First-principles data

Task: estimate the GGA-PBEsol result for a 2D sheet of MoTlOCl4.
Answer: largest atomic spin magnetic moment 0.434 μB

Q: What does r2SCAN+rVV10 give for TaNbW2Co12 (No. 156)?
A: The electronic density of states near the Fermi level (within about 0.4 eV) is 0.813 states/eV per atom.

Q: What does rMS-RPBEl give for Ti6Al3C2N (P6322)?
A: The E_f is -0.9 eV per atom.

Task: estimate the GGA-PBEsol result for platinum substituting for silver (PtAg) in Sr6AgCu (No. 163) (substituted fraction x = 1/4).
Answer: electronic density of states near the Fermi level (within about 0.4 eV) 0.885 states/eV per atom